Calculated properties

Compound & Symmetry & System & Method & Result \\
\hline
Ge3SSe5 & P3m1 & on the lattice of Sn3SSe5 & rev-vdW-DF2 & average DOS within approximately ±0.2 eV of the Fermi level 0.527 states/eV per atom \\
orthorhombic Ga$_{2}$AlP$_{3}$ & #20 & - & PBEsol & lowest zone-centre optic mode frequency (negative when imaginary) 94.28 1/cm; isotropic average of the lattice thermal conductivity tensor at room temperature 41.99 W/(m K); directionally averaged lattice thermal conductivity at room temperature without isotope scattering 42.78 W/(m K) \\